Simulation summary

formula	space group	case	theory	result
α-quartz silica	P3_221, #154	Si-site Hf (Hf_Si), charge state 0	r²SCAN	atoms-in-molecules (AIM) charge of one oxygen atom 3.9 Å from the defect's center -1.61 e
IGZO	P2/m, #10	O self-interstitial neighboring Ga-site Si (O_i–Si_Ga), Ga and Zn ordered in rows, charge -1, on the O site with 2 Ga at 1.89 to 1.90 Å and 2 Zn at 1.99 to 2.34 Å, atom: O with 1 Si at 1.66 Å and 2 Zn at 1.93 to 2.09 Å, part of the defect	r²SCAN	QTAIM atomic charge of O in the ground state -1.48 e